DFT results

Compound  Symmetry  Theory  Average distance d<sub>avg</sub> from Zr to the 10 nearest atoms [Å]  Average distance d<sub>avg</sub> from Nb to the 10 nearest atoms [Å]
ZrNbVGe6  P2  r2SCAN  2.825  2.807